Relaxed structures from a DFT study of the ligand transfer F* + SiCl3(CH3) → Cl* + SiFCl2(CH3), which hands Cl to a top Ga atom (originally bonded to 5 F) on GaF3(01-12) at its fivefold site

They can include metastable forms and reference structures, such as a clean host or a free molecule. Learned potentials proposed many of the starting structures, and made any amorphous part.

A slab (CCl3F144Ga48H3Si), relaxed in r2SCAN+rVV10 with the first 56 atoms held:
200
Lattice="14.2072 0 0 0.9766 14.1736 0 0 0 27.5" pbc="T T F"
F 6.819 0.623 6
F 13.922 0.623 6
F 3.511 4.167 6.001
F 10.614 4.166 6
F 7.306 7.71 6
F 14.411 7.71 6
F 3.999 11.253 6
F 11.103 11.253 6
F 2.131 0.551 7.268
F 9.235 0.551 7.268
F 4.355 1.89 7.332
F 11.459 1.89 7.331
F 5.927 4.095 7.269
F 13.031 4.095 7.268
F 1.047 5.433 7.332
F 8.151 5.433 7.331
F 2.62 7.638 7.269
F 9.723 7.638 7.268
F 4.843 8.977 7.332
F 11.947 8.977 7.331
F 6.415 11.182 7.269
F 13.519 11.181 7.269
F 1.536 12.52 7.332
F 8.639 12.52 7.331
Ga 0.254 0.226 7.605
Ga 7.357 0.226 7.605
Ga 4.05 3.77 7.606
Ga 11.153 3.77 7.605
Ga 0.742 7.313 7.606
Ga 7.846 7.313 7.605
Ga 4.538 10.857 7.605
Ga 11.642 10.857 7.605
Ga 3.792 0.278 8.02
Ga 10.896 0.278 8.02
Ga 0.484 3.821 8.02
Ga 7.588 3.821 8.02
Ga 4.28 7.365 8.02
Ga 11.384 7.365 8.02
Ga 0.973 10.908 8.02
Ga 8.076 10.908 8.02
F 7.137 2.047 8.249
F 14.241 2.047 8.249
F 2.252 3.317 8.225
F 9.355 3.317 8.225
F 3.829 5.591 8.25
F 10.933 5.591 8.249
F 6.048 6.86 8.226
F 13.151 6.86 8.225
F 7.626 9.134 8.249
F 14.729 9.134 8.25
F 2.74 10.403 8.225
F 9.844 10.403 8.225
F 4.318 12.678 8.249
F 11.421 12.678 8.249
F 6.536 13.947 8.225
F 13.639 13.947 8.225
F 4.573 3.445 9.466
F 11.674 3.445 9.463
F 1.236 7.017 9.504
F 8.374 6.989 9.461
F 5.063 10.535 9.463
F 12.164 10.532 9.465
F 1.754 14.07 9.461
F 8.855 14.078 9.466
F 3.419 0.88 9.71
F 10.519 0.879 9.709
F 7.216 4.423 9.71
F 14.319 4.418 9.71
F 3.91 7.967 9.708
F 11.028 7.973 9.711
F 7.703 11.512 9.709
F 14.802 11.499 9.712
F 6.263 7.976 10.846
F 2.949 11.514 10.848
F 5.77 0.887 10.86
F 12.87 0.884 10.853
F 1.017 2.235 10.862
F 8.118 2.244 10.875
F 2.465 4.422 10.861
F 9.566 4.429 10.858
F 4.826 5.78 10.867
F 11.916 5.786 10.871
F 13.376 7.983 10.931
F 1.498 9.318 10.928
F 8.609 9.333 10.868
F 10.052 11.518 10.855
F 5.299 12.874 10.871
F 12.399 12.874 10.87
Ga 0.468 0.463 11.209
Ga 7.573 0.469 11.218
Ga 4.268 4.012 11.218
Ga 11.371 4.01 11.215
Ga 8.063 7.556 11.209
Ga 4.751 11.097 11.214
Ga 11.855 11.097 11.213
Ga 0.968 7.542 11.307
Ga 4.027 0.473 11.478
Ga 11.129 0.473 11.477
Ga 0.72 4.004 11.476
Ga 7.823 4.018 11.479
Ga 4.523 7.556 11.472
Ga 11.621 7.561 11.478
Ga 1.206 11.1 11.475
Ga 8.31 11.105 11.478
F 2.217 0.051 11.825
F 9.32 0.054 11.828
F 3.737 2.301 11.841
F 10.835 2.3 11.838
F 6.016 3.595 11.83
F 13.116 3.581 11.82
F 7.533 5.848 11.838
F 2.734 7.105 11.826
F 9.81 7.137 11.814
F 4.225 9.386 11.832
F 11.318 9.391 11.842
F 6.502 10.687 11.826
F 13.6 10.691 11.835
F 0.91 12.931 11.829
F 8.017 12.933 11.84
F 0.418 5.816 11.855
F 0.095 1.098 12.976
F 7.208 1.106 12.989
F 3.902 4.647 12.991
F 10.998 4.641 12.983
F 7.695 8.197 12.975
F 4.391 11.743 12.981
F 11.478 11.744 12.978
F 0.682 8.095 13.115
F 4.572 0.137 13.234
F 11.663 0.13 13.235
F 1.262 3.633 13.227
F 8.359 3.679 13.236
F 5.076 7.209 13.22
F 12.148 7.206 13.23
F 1.767 10.787 13.219
F 8.845 10.765 13.235
F 2.482 1.026 14.44
F 13.37 4.56 14.427
F 10.069 8.128 14.395
F 5.363 9.535 14.412
F 13.863 11.693 14.435
F 9.582 1.021 14.462
F 4.854 2.447 14.489
F 11.961 2.433 14.486
F 6.274 4.57 14.462
F 1.531 5.93 14.473
F 8.676 5.983 14.474
F 3.002 8.11 14.476
F 12.445 9.537 14.487
F 6.768 11.659 14.474
F 2.056 13.071 14.451
F 9.137 13.072 14.476
Ga 0.679 0.686 14.659
Ga 7.778 0.696 14.678
Ga 4.469 4.249 14.684
Ga 11.575 4.234 14.672
Ga 8.278 7.781 14.658
Ga 4.963 11.321 14.668
Ga 12.066 11.335 14.657
Ga 1.215 7.731 14.902
Ga 4.277 0.678 15.091
Ga 11.386 0.672 15.096
Ga 0.966 4.195 15.073
Ga 8.079 4.223 15.093
Ga 4.797 7.78 15.068
Ga 11.846 7.76 15.063
Ga 1.464 11.322 15.059
Ga 8.569 11.305 15.097
F 6.644 7.308 15.339
F 6.133 0.248 15.375
F 13.241 0.224 15.356
F 0.515 2.344 15.424
F 7.621 2.372 15.435
F 2.83 3.792 15.388
F 9.932 3.774 15.368
F 4.322 5.93 15.442
F 11.398 5.906 15.43
F 13.66 7.33 15.39
F 8.121 9.45 15.434
F 0.938 9.526 15.367
F 3.32 10.863 15.364
F 10.425 10.876 15.362
F 4.799 12.997 15.425
F 11.902 12.996 15.44
F 3.911 1.224 16.702
F 11.035 1.215 16.712
F 0.546 4.655 16.701
F 7.734 4.787 16.703
F 11.427 8.321 16.667
F 4.591 8.402 16.684
F 1.143 11.898 16.68
F 8.247 11.87 16.712
Cl 1.873 7.347 17.216
H 13.204 9.408 17.475
H 14.663 10.25 18.092
C 13.897 9.506 18.312
Si 14.617 7.874 18.696
Cl 13.263 6.391 18.784
H 13.323 9.826 19.185
Cl 1.555 7.884 20.363

A slab (CCl3F144Ga48H3Si), relaxed in r2SCAN+rVV10 with the first 56 atoms held:
200
Lattice="14.2072 0 0 0.9766 14.1736 0 0 0 27.5" pbc="T T F"
F 6.819 0.623 6
F 13.922 0.623 6
F 3.511 4.167 6.001
F 10.614 4.166 6
F 7.306 7.71 6
F 14.411 7.71 6
F 3.999 11.253 6
F 11.103 11.253 6
F 2.131 0.551 7.268
F 9.235 0.551 7.268
F 4.355 1.89 7.332
F 11.459 1.89 7.331
F 5.927 4.095 7.269
F 13.031 4.095 7.268
F 1.047 5.433 7.332
F 8.151 5.433 7.331
F 2.62 7.638 7.269
F 9.723 7.638 7.268
F 4.843 8.977 7.332
F 11.947 8.977 7.331
F 6.415 11.182 7.269
F 13.519 11.181 7.269
F 1.536 12.52 7.332
F 8.639 12.52 7.331
Ga 0.254 0.226 7.605
Ga 7.357 0.226 7.605
Ga 4.05 3.77 7.606
Ga 11.153 3.77 7.605
Ga 0.742 7.313 7.606
Ga 7.846 7.313 7.605
Ga 4.538 10.857 7.605
Ga 11.642 10.857 7.605
Ga 3.792 0.278 8.02
Ga 10.896 0.278 8.02
Ga 0.484 3.821 8.02
Ga 7.588 3.821 8.02
Ga 4.28 7.365 8.02
Ga 11.384 7.365 8.02
Ga 0.973 10.908 8.02
Ga 8.076 10.908 8.02
F 7.137 2.047 8.249
F 14.241 2.047 8.249
F 2.252 3.317 8.225
F 9.355 3.317 8.225
F 3.829 5.591 8.25
F 10.933 5.591 8.249
F 6.048 6.86 8.226
F 13.151 6.86 8.225
F 7.626 9.134 8.249
F 14.729 9.134 8.25
F 2.74 10.403 8.225
F 9.844 10.403 8.225
F 4.318 12.678 8.249
F 11.421 12.678 8.249
F 6.536 13.947 8.225
F 13.639 13.947 8.225
F 4.571 3.445 9.466
F 11.673 3.445 9.463
F 1.236 7.017 9.504
F 8.373 6.989 9.461
F 5.065 10.533 9.461
F 12.163 10.535 9.467
F 1.755 14.069 9.459
F 8.855 14.078 9.466
F 3.42 0.88 9.71
F 10.519 0.877 9.71
F 7.214 4.422 9.71
F 14.32 4.42 9.71
F 3.911 7.967 9.709
F 11.031 7.971 9.712
F 7.704 11.512 9.71
F 14.8 11.5 9.71
F 6.262 7.975 10.845
F 2.949 11.513 10.845
F 5.771 0.886 10.861
F 12.871 0.882 10.851
F 1.017 2.235 10.86
F 8.118 2.243 10.876
F 2.464 4.422 10.861
F 9.564 4.427 10.856
F 4.826 5.779 10.869
F 11.917 5.786 10.873
F 13.377 7.983 10.935
F 1.5 9.318 10.923
F 8.608 9.333 10.869
F 10.053 11.52 10.859
F 5.299 12.875 10.869
F 12.4 12.873 10.874
Ga 0.469 0.464 11.207
Ga 7.574 0.467 11.218
Ga 4.267 4.011 11.219
Ga 11.37 4.011 11.215
Ga 8.063 7.555 11.21
Ga 4.752 11.096 11.21
Ga 11.856 11.096 11.219
Ga 0.968 7.543 11.306
Ga 4.027 0.473 11.479
Ga 11.13 0.473 11.478
Ga 0.719 4.005 11.475
Ga 7.822 4.018 11.478
Ga 4.524 7.556 11.472
Ga 11.622 7.56 11.484
Ga 1.205 11.099 11.471
Ga 8.311 11.104 11.479
F 2.217 0.051 11.824
F 9.321 0.053 11.83
F 3.737 2.3 11.842
F 10.835 2.299 11.837
F 6.015 3.593 11.83
F 13.115 3.579 11.815
F 7.531 5.846 11.838
F 2.735 7.105 11.826
F 9.809 7.135 11.812
F 4.226 9.387 11.833
F 11.316 9.392 11.843
F 6.502 10.686 11.824
F 13.602 10.69 11.837
F 0.912 12.93 11.828
F 8.018 12.932 11.842
F 0.421 5.817 11.857
F 0.095 1.1 12.972
F 7.209 1.103 12.99
F 3.898 4.647 12.993
F 10.992 4.639 12.982
F 7.692 8.194 12.974
F 4.386 11.746 12.974
F 11.484 11.741 12.987
F 0.691 8.105 13.114
F 4.571 0.137 13.236
F 11.665 0.132 13.235
F 1.264 3.633 13.225
F 8.356 3.676 13.236
F 5.079 7.208 13.221
F 12.145 7.21 13.234
F 1.762 10.779 13.217
F 8.852 10.764 13.235
F 2.485 1.022 14.443
F 13.366 4.561 14.398
F 10.067 8.125 14.387
F 5.37 9.536 14.415
F 6.773 11.666 14.442
F 2.059 13.069 14.427
F 9.585 1.021 14.467
F 4.844 2.449 14.5
F 11.96 2.436 14.485
F 6.267 4.567 14.455
F 1.533 5.929 14.482
F 8.669 5.98 14.479
F 3.01 8.111 14.466
F 12.443 9.539 14.491
F 13.864 11.684 14.45
F 9.141 13.07 14.49
Ga 0.68 0.683 14.653
Ga 7.781 0.696 14.68
Ga 11.572 4.238 14.672
Ga 4.462 4.252 14.687
Ga 8.28 7.781 14.657
Ga 4.973 11.324 14.653
Ga 12.062 11.332 14.672
Ga 1.22 7.735 14.898
Ga 1.464 11.328 15.047
Ga 4.279 0.676 15.095
Ga 11.391 0.674 15.097
Ga 0.949 4.193 15.069
Ga 8.073 4.221 15.093
Ga 4.796 7.782 15.069
Ga 11.85 7.766 15.079
Ga 8.565 11.302 15.095
F 6.642 7.313 15.344
F 6.135 0.247 15.374
F 13.247 0.217 15.353
F 0.515 2.338 15.417
F 7.62 2.369 15.436
F 2.821 3.806 15.396
F 9.927 3.777 15.368
F 4.327 5.934 15.449
F 11.403 5.905 15.431
F 13.666 7.335 15.369
F 8.115 9.449 15.429
F 0.985 9.522 15.4
F 3.33 10.868 15.354
F 10.417 10.883 15.377
F 4.807 12.992 15.427
F 11.905 12.999 15.443
F 3.911 1.21 16.71
F 11.056 1.225 16.713
F 0.488 4.633 16.691
F 7.706 4.774 16.701
F 11.388 8.322 16.666
F 4.588 8.422 16.685
F 8.192 11.85 16.705
F 1.188 11.913 16.673
Cl 1.842 7.187 17.198
H 2.723 10.525 17.792
Cl 13.787 9.34 18.343
Si 1.444 8.662 18.697
C 2.758 9.926 18.7
H 3.731 9.442 18.784
H 2.597 10.587 19.555
Cl 1.463 7.532 20.376

A slab (CCl3F144Ga48H3Si), relaxed in r2SCAN+rVV10 with the first 56 atoms held:
200
Lattice="14.2072 0 0 0.9766 14.1736 0 0 0 27.5" pbc="T T F"
F 6.819 0.623 6
F 13.922 0.623 6
F 3.511 4.167 6.001
F 10.614 4.166 6
F 7.306 7.71 6
F 14.411 7.71 6
F 3.999 11.253 6
F 11.103 11.253 6
F 2.131 0.551 7.268
F 9.235 0.551 7.268
F 4.355 1.89 7.332
F 11.459 1.89 7.331
F 5.927 4.095 7.269
F 13.031 4.095 7.268
F 1.047 5.433 7.332
F 8.151 5.433 7.331
F 2.62 7.638 7.269
F 9.723 7.638 7.268
F 4.843 8.977 7.332
F 11.947 8.977 7.331
F 6.415 11.182 7.269
F 13.519 11.181 7.269
F 1.536 12.52 7.332
F 8.639 12.52 7.331
Ga 0.254 0.226 7.605
Ga 7.357 0.226 7.605
Ga 4.05 3.77 7.606
Ga 11.153 3.77 7.605
Ga 0.742 7.313 7.606
Ga 7.846 7.313 7.605
Ga 4.538 10.857 7.605
Ga 11.642 10.857 7.605
Ga 3.792 0.278 8.02
Ga 10.896 0.278 8.02
Ga 0.484 3.821 8.02
Ga 7.588 3.821 8.02
Ga 4.28 7.365 8.02
Ga 11.384 7.365 8.02
Ga 0.973 10.908 8.02
Ga 8.076 10.908 8.02
F 7.137 2.047 8.249
F 14.241 2.047 8.249
F 2.252 3.317 8.225
F 9.355 3.317 8.225
F 3.829 5.591 8.25
F 10.933 5.591 8.249
F 6.048 6.86 8.226
F 13.151 6.86 8.225
F 7.626 9.134 8.249
F 14.729 9.134 8.25
F 2.74 10.403 8.225
F 9.844 10.403 8.225
F 4.318 12.678 8.249
F 11.421 12.678 8.249
F 6.536 13.947 8.225
F 13.639 13.947 8.225
F 4.573 3.445 9.465
F 11.673 3.446 9.463
F 1.237 7.017 9.504
F 8.374 6.99 9.462
F 5.064 10.532 9.462
F 12.162 10.534 9.466
F 1.755 14.069 9.459
F 8.854 14.078 9.466
F 3.42 0.879 9.71
F 10.518 0.877 9.709
F 7.215 4.422 9.71
F 14.32 4.422 9.708
F 3.912 7.968 9.708
F 11.033 7.967 9.714
F 7.702 11.512 9.709
F 14.801 11.501 9.71
F 12.87 0.88 10.849
F 6.265 7.976 10.848
F 2.948 11.511 10.847
F 5.77 0.886 10.862
F 1.017 2.235 10.858
F 8.117 2.242 10.876
F 2.466 4.422 10.858
F 9.565 4.428 10.857
F 4.827 5.779 10.868
F 11.917 5.785 10.876
F 13.378 7.983 10.938
F 1.502 9.318 10.92
F 8.608 9.333 10.869
F 10.05 11.52 10.855
F 5.298 12.873 10.871
F 12.399 12.872 10.874
Ga 0.468 0.463 11.206
Ga 7.573 0.467 11.219
Ga 4.268 4.011 11.218
Ga 11.37 4.01 11.217
Ga 8.066 7.555 11.212
Ga 4.751 11.095 11.21
Ga 11.853 11.096 11.218
Ga 0.971 7.544 11.305
Ga 4.026 0.472 11.48
Ga 11.129 0.472 11.477
Ga 0.72 4.005 11.472
Ga 7.823 4.017 11.479
Ga 4.526 7.555 11.471
Ga 11.623 7.559 11.488
Ga 1.203 11.098 11.473
Ga 8.31 11.104 11.477
F 2.217 0.051 11.824
F 9.32 0.053 11.829
F 3.737 2.3 11.842
F 10.835 2.299 11.837
F 6.015 3.593 11.829
F 13.117 3.577 11.811
F 7.531 5.846 11.837
F 2.738 7.105 11.826
F 9.81 7.138 11.82
F 4.229 9.385 11.835
F 11.314 9.391 11.841
F 6.5 10.686 11.824
F 13.6 10.687 11.832
F 0.913 12.929 11.829
F 8.017 12.932 11.841
F 0.424 5.819 11.857
F 0.094 1.1 12.97
F 7.207 1.102 12.991
F 3.9 4.647 12.991
F 10.991 4.637 12.984
F 7.701 8.194 12.979
F 4.379 11.742 12.975
F 11.477 11.74 12.984
F 0.7 8.114 13.111
F 4.569 0.132 13.236
F 11.664 0.132 13.235
F 1.272 3.635 13.219
F 8.355 3.674 13.236
F 5.084 7.21 13.22
F 12.14 7.21 13.24
F 1.761 10.773 13.22
F 8.849 10.764 13.233
F 2.482 1.017 14.441
F 13.368 4.561 14.375
F 10.076 8.118 14.441
F 5.361 9.536 14.441
F 6.763 11.665 14.436
F 13.857 11.677 14.425
F 2.056 13.068 14.431
F 9.582 1.019 14.464
F 4.841 2.444 14.492
F 11.961 2.435 14.489
F 6.267 4.559 14.46
F 1.545 5.936 14.478
F 8.668 5.977 14.468
F 3.018 8.125 14.468
F 12.441 9.536 14.48
F 9.135 13.071 14.492
Ga 0.677 0.683 14.652
Ga 7.779 0.697 14.681
Ga 4.46 4.245 14.685
Ga 11.578 4.238 14.673
Ga 8.283 7.777 14.663
Ga 4.963 11.327 14.656
Ga 12.056 11.327 14.668
Ga 1.235 7.746 14.892
Ga 1.452 11.326 15.048
Ga 4.276 0.675 15.094
Ga 11.388 0.671 15.097
Ga 0.949 4.199 15.059
Ga 8.076 4.222 15.094
Ga 4.8 7.768 15.067
Ga 11.872 7.761 15.094
Ga 8.557 11.302 15.093
F 6.644 7.31 15.348
F 6.131 0.25 15.376
F 13.243 0.219 15.351
F 0.515 2.342 15.406
F 7.621 2.37 15.44
F 2.818 3.805 15.396
F 9.93 3.78 15.366
F 4.33 5.928 15.441
F 11.416 5.903 15.442
F 13.691 7.318 15.353
F 8.107 9.45 15.425
F 0.981 9.52 15.422
F 3.319 10.878 15.365
F 10.411 10.88 15.373
F 4.804 12.993 15.433
F 11.904 12.994 15.44
F 3.906 1.216 16.707
F 11.041 1.217 16.712
F 0.463 4.638 16.673
F 7.716 4.791 16.699
F 11.494 8.327 16.698
F 4.578 8.382 16.694
F 8.173 11.845 16.702
F 1.115 11.932 16.656
Cl 1.819 7.12 17.211
H 3.731 10.074 17.97
H 2.01 10.551 18.043
C 2.817 10.027 18.557
Si 2.382 8.294 18.911
H 2.979 10.516 19.521
Cl 3.884 7.207 19.714
Cl 0.736 8.165 20.084

A slab (CCl3F144Ga48H3Si), relaxed in r2SCAN+rVV10 with the first 56 atoms held:
200
Lattice="14.2072 0 0 0.9766 14.1736 0 0 0 27.5" pbc="T T F"
F 6.819 0.623 6
F 13.922 0.623 6
F 3.511 4.167 6.001
F 10.614 4.166 6
F 7.306 7.71 6
F 14.411 7.71 6
F 3.999 11.253 6
F 11.103 11.253 6
F 2.131 0.551 7.268
F 9.235 0.551 7.268
F 4.355 1.89 7.332
F 11.459 1.89 7.331
F 5.927 4.095 7.269
F 13.031 4.095 7.268
F 1.047 5.433 7.332
F 8.151 5.433 7.331
F 2.62 7.638 7.269
F 9.723 7.638 7.268
F 4.843 8.977 7.332
F 11.947 8.977 7.331
F 6.415 11.182 7.269
F 13.519 11.181 7.269
F 1.536 12.52 7.332
F 8.639 12.52 7.331
Ga 0.254 0.226 7.605
Ga 7.357 0.226 7.605
Ga 4.05 3.77 7.606
Ga 11.153 3.77 7.605
Ga 0.742 7.313 7.606
Ga 7.846 7.313 7.605
Ga 4.538 10.857 7.605
Ga 11.642 10.857 7.605
Ga 3.792 0.278 8.02
Ga 10.896 0.278 8.02
Ga 0.484 3.821 8.02
Ga 7.588 3.821 8.02
Ga 4.28 7.365 8.02
Ga 11.384 7.365 8.02
Ga 0.973 10.908 8.02
Ga 8.076 10.908 8.02
F 7.137 2.047 8.249
F 14.241 2.047 8.249
F 2.252 3.317 8.225
F 9.355 3.317 8.225
F 3.829 5.591 8.25
F 10.933 5.591 8.249
F 6.048 6.86 8.226
F 13.151 6.86 8.225
F 7.626 9.134 8.249
F 14.729 9.134 8.25
F 2.74 10.403 8.225
F 9.844 10.403 8.225
F 4.318 12.678 8.249
F 11.421 12.678 8.249
F 6.536 13.947 8.225
F 13.639 13.947 8.225
F 4.572 3.44 9.462
F 11.675 3.448 9.466
F 1.263 6.989 9.464
F 8.368 6.988 9.465
F 12.17 10.533 9.461
F 5.034 10.558 9.501
F 1.754 14.076 9.463
F 8.859 14.078 9.464
F 3.416 0.868 9.713
F 10.52 0.882 9.709
F 7.215 4.422 9.71
F 14.322 4.417 9.714
F 3.908 7.959 9.711
F 11.01 7.967 9.709
F 7.706 11.511 9.708
F 14.823 11.516 9.711
F 10.059 11.519 10.845
F 5.769 0.882 10.85
F 12.87 0.888 10.85
F 1.014 2.245 10.877
F 8.118 2.243 10.872
F 2.459 4.427 10.861
F 9.566 4.43 10.86
F 4.813 5.777 10.863
F 11.913 5.789 10.874
F 6.259 7.964 10.861
F 13.361 7.975 10.859
F 1.504 9.33 10.87
F 8.621 9.323 10.866
F 2.964 11.525 10.926
F 5.296 12.861 10.926
F 12.404 12.877 10.867
Ga 0.467 0.468 11.21
Ga 7.571 0.466 11.215
Ga 4.264 4.005 11.21
Ga 11.37 4.013 11.218
Ga 0.96 7.554 11.215
Ga 8.063 7.554 11.217
Ga 11.86 11.101 11.209
Ga 4.764 11.084 11.299
Ga 4.025 0.468 11.478
Ga 11.13 0.476 11.476
Ga 0.72 4.017 11.492
Ga 7.823 4.015 11.479
Ga 4.516 7.546 11.478
Ga 11.618 7.563 11.476
Ga 1.21 11.104 11.478
Ga 8.319 11.099 11.471
F 2.212 0.059 11.835
F 9.322 0.057 11.827
F 3.732 2.3 11.833
F 10.837 2.304 11.84
F 6.014 3.593 11.825
F 13.115 3.597 11.829
F 0.42 5.847 11.838
F 7.533 5.843 11.841
F 2.704 7.125 11.823
F 9.811 7.139 11.828
F 11.327 9.392 11.837
F 6.53 10.647 11.824
F 13.605 10.683 11.816
F 0.906 12.935 11.839
F 8.023 12.928 11.834
F 4.215 9.359 11.853
F 0.084 1.114 12.972
F 7.209 1.112 12.982
F 3.895 4.641 12.976
F 11.003 4.649 12.989
F 0.591 8.188 12.985
F 7.694 8.19 12.989
F 11.49 11.743 12.974
F 4.477 11.64 13.104
F 11.663 0.137 13.235
F 4.586 0.159 13.223
F 8.368 3.679 13.235
F 5.053 7.174 13.23
F 12.152 7.223 13.234
F 1.734 10.75 13.229
F 8.876 10.75 13.219
F 1.242 3.688 13.254
F 2.475 1.058 14.434
F 6.278 4.569 14.437
F 2.96 8.102 14.442
F 13.864 11.671 14.404
F 9.158 13.078 14.421
F 9.585 1.029 14.474
F 4.879 2.437 14.475
F 11.956 2.444 14.484
F 13.378 4.57 14.455
F 1.54 5.979 14.487
F 8.652 5.99 14.487
F 10.066 8.117 14.452
F 5.33 9.466 14.465
F 12.465 9.53 14.468
F 6.803 11.651 14.463
F 2.035 13.078 14.472
Ga 0.677 0.7 14.647
Ga 7.78 0.692 14.67
Ga 4.475 4.228 14.659
Ga 11.573 4.243 14.679
Ga 1.162 7.785 14.676
Ga 8.263 7.79 14.68
Ga 12.072 11.328 14.657
Ga 5.018 11.269 14.881
Ga 4.278 0.685 15.068
Ga 11.388 0.675 15.097
Ga 0.963 4.228 15.145
Ga 8.073 4.221 15.09
Ga 4.763 7.735 15.08
Ga 11.867 7.772 15.087
Ga 1.438 11.306 15.065
Ga 8.594 11.32 15.065
F 2.828 3.761 15.345
F 10.439 10.853 15.344
F 6.139 0.233 15.37
F 13.243 0.241 15.357
F 0.507 2.359 15.426
F 7.618 2.368 15.427
F 9.928 3.792 15.377
F 4.308 5.884 15.429
F 11.416 5.919 15.434
F 6.627 7.329 15.387
F 13.719 7.335 15.359
F 0.985 9.459 15.432
F 8.116 9.47 15.44
F 3.257 10.873 15.373
F 11.912 12.994 15.433
F 4.737 13.056 15.361
F 3.936 1.229 16.695
F 11.058 1.228 16.715
F 7.706 4.77 16.701
F 4.362 8.198 16.712
F 11.517 8.333 16.697
F 1.039 11.891 16.666
F 8.366 11.93 16.684
Cl 0.556 4.837 17.155
Cl 5.663 10.883 17.209
H 2.943 13.061 17.422
F 2.917 10.147 18.141
C 3.453 12.926 18.375
H 4.284 13.628 18.445
Si 4.015 11.2 18.519
H 2.735 13.132 19.171
Cl 4.793 10.723 20.316
